baddeleyite-type HfO<sub>2</sub>, scandium-carbon pair (Sc<sub>Hf</sub>–C<sub>O</sub>), +3 charge state, on the oxygen site with 3 hafnium neighbors between 2.04 and 2.14 Å; DFT (r2SCAN) (remark: such values missed their lab check); initial-state O 1s BE shift vs. pristine bulk (one atom, 4.0 Å from defect center) 1.04 eV